According to HSE06 ΔSCF on r²SCAN geometries, the complex formed by Hf substituting for Y and Si substituting for Y (HfY–SiY) in cubic O3Y2 (Ia-3) (charge -2, on the Y site with 6 O at 2.25 to 2.33 Å and the Y site with 6 O at 2.28 Å, atom: O with 1 Hf at 1.95 Å and 2 Y at 2.19 to 2.34 Å, 2.0 Å from the defect) (remark: such values missed their lab check) has a ΔEB(O 1s) relative to the perfect crystal of -1.20 eV.
At the PBEsol ΔSCF on r²SCAN+rVV10 geometries level, an O atom (bonded to W; accepting an H bond from O) of intact adsorbed WOCl4 on (0001)-oriented α-Al2O3 with its surface hydroxylated to 15.3 bridging OH per nm² (θ = 0.73 nm⁻²) (remark: not checked against measurements; a bond of the surface opens; less sure, as electrons probably drifted into a level that the hole pulls down) shows an O 1s binding energy minus that of O bonded to W in gaseous WOCl4 of -3.22 eV.
At the LAK ΔSCF on r²SCAN geometries level, an O atom (of a hydroxyl; neighbours Ga at 1.90 Å (which has 4 O), Ga at 2.24 Å (5 O), Zn at 2.28 Å (4 O); H at 0.979 Å; 0.98 Å from the defect) at interstitial H (charge +1; as a hydroxyl; nearest metals Ga at 2.4 Å, Zn at 2.5 Å, Zn at 2.5 Å, Zn at 2.7 Å and Zn at 2.7 Å) in amorphous gallium zinc oxide with an atomic Ga:Zn ratio of 1:2 (remark: a learned potential made the glass; includes a lasting rearrangement of the glass; without the cell's charged background, about 0.2 eV higher per unit of positive charge) shows an EB(O 1s) − ⟨EB(O 1s, defect-free film)⟩ of 1.50 eV.
According to r²SCAN ΔSCF on HSE06 geometries, an O atom (bonded to 2 Ge at 1.73 to 1.79 Å with an angle of 134°; 3.4 Å from the defect's centre; 0.6 Å into the amorphous GeO2 from the interface) at a Ge dangling bond (backed by three Ge) (charge -1; 0.5 Å into the Ge from the interface) in a stack of GeO2 film on the Ge(110) substrate (remark: atoms' shifts narrowly missed their lab check; one small model of the interface) has an EB − ⟨EB⟩ for O 1s (average taken inside the amorphous GeO2 without the defect) of -1.43 eV.